Task: estimate the r²SCAN+rVV10 with HSE06 band edges result for bromine on the sulfur site in HfS3 in P21/m (reduced coordinates (0.74, 0.25, 0.45), position 2e) (remark: further charges may be stable).
Answer: (0/+) charge transition level above the VBM 1.87 eV and (0/+) charge transition level below the CBM 0.10 eV